Computed values

Within r²SCAN+rVV10, Cs₂Th₃Te₆ (space group C2/m) is found to have a volumetric mass density of 6.08 g/cm^3, an energy relative to the most stable decomposition products of 44 meV atom⁻¹, a cohesive energy of 4.64 eV atom⁻¹ and a density of states at the Fermi level of 0.64 per eV per atom. Cu₂BeSiSe₄ (space group I4̄2m) was studied in DFT (r2SCAN), where its bulk modulus B_0 equals 76 GPa.